Simulation summary

Within DD-PBE0 on HSE06 geometries, an oxygen divacancy in alpha-quartz GeO2 [P3_121] (charge +1, spin 1/2, about C1 symmetry, nucleus: Ge with 3 O at 1.76 to 1.77 Å and 1 Ge at 2.56 Å, 2.56 Å from the atom with the most spin) (remark: this charge is never the stable one) is found to have a nuclear quadrupole coupling constant CQ of ⁷³Ge of 25.8 MHz and a Voronoi spin population of the atom of 0.183 electrons.